bare tungsten(110), Mo(C6H6)2 adsorbed on a full inhibitor layer of aniline (bound by aniline → C6H6N* + ½ H2; 2.0 per nm²), 1.48 nm² cell | transition-state theory on optB88-vdW//r2SCAN+rVV10 (remark: not checked against measurements; a structure isn't fully relaxed; with estimated vibrations) | Arrhenius parameter E_a of molecular desorption at 250 °C 0.86 eV | log10 k_des (k_des in s⁻¹) for desorption of the intact molecule at 150 °C 6.1 | log10 k_des (k_des in s⁻¹) for desorption of the intact molecule at 250 °C 8.1 | log10 k_des (k_des in s⁻¹) for desorption of the intact molecule at 350 °C 9.4
AlB2-type CaGa2 (space group P6/mmm), r2SCAN structure | r2SCAN meta-GGA (remark: the lattice has imaginary phonons at 295 K in one or more functionals) | ρ₀λ product along a (constant mean free path approximation) 16.5 ×10⁻¹⁶ Ω m² | product of bulk resistivity and electron mean free path for current along c, with constant mean free path 15.8 ×10⁻¹⁶ Ω m² | ρλ product (constant mean free path, from the direction-averaged conductivity) 16.3 ×10⁻¹⁶ Ω m²
gaseous ScEtCl2 | PBE0-D3(BJ) | μ 3.04 D | E_HOMO -7.30 eV | calculated HOMO–LUMO gap 5.12 eV | zero-point correction 170.9 kJ mol⁻¹ | standard molar entropy at 298 K 382 J/(mol K) | harmonic IR peak position of the most intense band 511 cm^-1
gas-phase dissociative ionization e⁻ + IrMeF2 → IrMeF⁺ (rearranged) + F + 2 e⁻ | ωB97M-V//ωB97X-D3(BJ) (remark: not checked against measurements) | thermodynamic threshold energy at 0 K 13.22 eV
an adatom of Ru on free-standing monolayer 2H-MoSe2 | rev-vdW-DF2 (remark: the same atoms are lower as another defect; not checked against measurements) | binding energy of the free neutral atom to the sheet (positive if bound) 2.81 eV
amorphous In-Ga-Zn oxide (In:Ga:Zn = 1:1:4), Zn atom (bonded to 4 O; 3.36 Å from the defect) at an O vacancy (charge +2; the missing O was bonded to 4 Zn; nearest metals Zn at 2.0 Å, Zn at 2.1 Å, Zn at 2.2 Å, Zn at 2.8 Å and Zn at 3.3 Å) | HSE06 on r2SCAN geometries (remark: such values missed their lab check; a learned potential made the glass) | ⁶⁷Zn C_Q 16.5 MHz
(101̄4) CoCl₂, reaction Co(CO)* + 2 Cl* → Co vacancy + CoCl2(CO)(g) at a top Co atom (originally bonded to 5 Cl), 1.49 nm² cell | HSE06-D3(BJ)//r2SCAN+rVV10 (remark: not checked against measurements; another spin state is close in energy) | E_des(etch product) 3.36 eV
H–Sb pair (neutral atoms, isolated), lowest electronic state found | scalar-relativistic r2SCAN | E_HOMO at R = 0.6 Å -6.07 eV | E_HOMO at R = 0.7 Å -6.27 eV | E_HOMO at R = 0.8 Å -6.22 eV | E_HOMO at R = 0.9 Å -6.07 eV | E_HOMO at R = 1 Å -5.95 eV | E_HOMO at R = 1.1 Å -5.88 eV
an O vacancy near the interface of amorphous SiO2 on amorphous InGaZnO4 (model 2), 0.5 Å into the amorphous InGaZnO4 from interface 1, at a site bonded to 1 In + 1 Si + 1 Zn | HISS (remark: one site in one model; a metastable level in HSE06; the glass itself may hold the carrier; includes a wider rearrangement of the stack; not converged with the cell's size; the same calculation in HSE06 missed its lab check) | (+1/0) charge transition level above the a-InGaZnO₄ VBM 3.09 eV
*SiBrCl₂ → *SiCl₂ + *Br on t-MoSi₂(112) (tetragonal phase, Si-terminated) | RPBE//rev-vdW-DF2 | E_a from the adsorbed reactant 0.54 eV
amorphous Ta2O5 with 4.7 OH per nm², reaction O-H* + HfCl4 → O-HfCl3* + HCl, 1.27 nm² cell | rev-vdW-DF2//r2SCAN+rVV10 (remark: r2SCAN+rVV10 missed its lab check on barriers; a lower path may exist; one patch of a glass that a learned potential made; the slab has a lower form) | surface reaction barrier starting from the adsorbed state 0.70 eV | E_TS relative to the separated reactants -1.14 eV
the gas-phase reaction SiCl4 + H2S → SiCl3(SH) + HCl | PBE0-D3(BJ) (remark: not checked against measurements) | ΔH_298K for the reaction 28.1 kJ mol⁻¹ | entropy of reaction at 298 K and 1 bar 14 J/(mol K)
ZrP (space group Fm3̄m, no. 225) | RPBE (remark: not checked against measurements) | electron-phonon coupling strength λ 0.762 | λ_tr 1.14 | logarithmic mean phonon energy, ω_log 15.4 meV
Co at the (101̄1)[12̄10] symmetric tilt grain boundary in hcp Ru, substituting for Ru, 7.6 solute atoms per nm² | DFT-LDA (remark: the functionals differ on the solute's moment) | Co dopant magnetic moment 0.00 Bohr magnetons
a-SiO₂ (4.1 OH/nm²), bis(cyclopentadienyl)dimethylhafnium adsorbed on a full inhibitor layer of (dimethylamino)trimethylsilane (bound by SiMe3(NMe2) + H* → SiC3H9* + C2H7N; 2.8 per nm²), less one molecule per cell,, 1.45 nm² cell | transition-state theory on HSE06-D3(BJ)//r2SCAN+rVV10 (remark: not checked against measurements; one patch of a glass that a learned potential made; the slab has a lower form; with estimated vibrations) | Arrhenius parameter E_a of molecular desorption at 250 °C 0.74 eV | log10 k_des (k_des in s⁻¹) for desorption of the intact molecule at 150 °C 8.9 | log10 k_des (k_des in s⁻¹) for desorption of the intact molecule at 250 °C 10.6 | log10 k_des (k_des in s⁻¹) for desorption of the intact molecule at 350 °C 11.8
bare cobalt(0001), reaction [C2H3O2]* + HfCl4 → Cl* + [C2H3O2]HfCl3* at a full inhibitor layer of acetic acid (bound by AcOH → C2H3O2* + ½ H2; 6.8 per nm²), less one molecule per cell,, 1.47 nm² cell, gas at 10 Pa | transition-state theory on r2SCAN+rVV10 (remark: not checked against measurements; from a constrained structure, not a true saddle; with estimated vibrations) | k_B T² d ln k/dT for the reaction from the adsorbed state at 250 °C 0.45 eV | base-10 logarithm of the Arrhenius A factor for reaction from the adsorbed precursor state in s⁻¹ at 250 °C 13.1 | common logarithm of the forward reaction rate coefficient (per second, from the adsorbed state) at 250 °C 8.8 | log10 of the rate constant of the reverse reaction in s⁻¹ at 250 °C 11.0 | log10 of the forward rate per site in s⁻¹ at 250 °C, ignoring the reverse reaction 4.1